Simulation summary

compound & space group & system & method & computed band gap [eV] \\
\hline
TiIrCoAl & F-43m & at 12 GPa & r²SCAN & 0.00 \\
Ca2ZnAl6 & C2/m & - & HSE06 & 0.00 \\